Computed values

| compound | space group | system | theory | remark | result |
|---|---|---|---|---|---|
| PbSn4Se5 | I4/m, #87 | +2.4% uniaxial deformation along [100] | r2SCAN | - | lattice constant c 6.041 angstrom; density ρ 6.350 g cm⁻³; average nearest-neighbor distance 2.997 angstrom; d_min(Sn–first shell) 2.975 angstrom; longest Sn bond length in the first coordination shell 3.093 angstrom; mean strain normal to the load axis -0.467 % |
| ZnMn3Ca4 | Pmm2, #25 | at 1.5 gigapascals | r2SCAN | - | net magnetization 1.45 μB/atom |
| HfPtMn | I4mm | - | TM | doubtful: it includes the strain energy of another functional's geometry | enthalpy of formation -0.52 eV per atom |
| Sc4ZrN5 | I4/m | +1% biaxial strain in the (100) plane | AM05 | - | calculated band gap 0.00 eV |
| InCdKCl6 | P312, #149 | - | r2SCAN | - | compression modulus 19 GPa |
| AlNi7Ge2 | I4/mmm, #139 | - | BEEF-vdW | - | calculated band gap 0.00 eV |
| AlTa2Hf3C2 | P3m1, #156 | - | r2SCAN | - | DOS within ~0.2 eV of EF 0.561 states/eV per atom |
| VAg3Sc3Te8 | R-3m, #166 | at 1.5 gigapascals | HSE06 | - | calculated band gap 0.00 eV |
| BiLi9Sb2 | Immm, #71 | (001) plane strained biaxially by -0.75% | PBEsol | - | calculated minimum direct band gap 0.679 eV |
| Hg3MgS4 | R3m, #160 | (11-20) plane strained biaxially by +3% | r2SCAN | - | calculated minimum direct band gap 0.185 eV |
| C6Cl4S4 | P21/c, #14 | +1.2% uniaxial deformation along [001] | rVV10 | - | average electron effective mass 1.46 m0 |
| Al5N3PBi | R3m | - | PBEsol | - | enthalpy of formation -0.74 eV per atom |
| PdGe2 | Cmce, #64 | - | r2SCAN | - | calculated band gap 0.00 eV |
| Ni2PtCoSi5 | Imm2, #44 | - | PBEsol | - | calculated band gap 0.00 eV |
| NbAlMg2O6 | Fm-3m, #225 | - | r2SCAN | doubtful | harmonic mean of the directional hole effective masses 1.380 m0 |
| Cu2Ca2PAs | P-6m2, #187 | - | r2SCAN | - | enthalpy of formation -0.96 eV per atom |